Cu2MgSiS4 in I-42m; r2SCAN meta-GGA (remark: signs depend on the cell's orientation); EO coefficient r63: 0.09 pm/V
KHg(OCN)3 in Pnma; r2SCAN meta-GGA; magnitude of e²qQ/h at the Hg site: 440 MHz; highest-frequency Hg NQR line: 222 MHz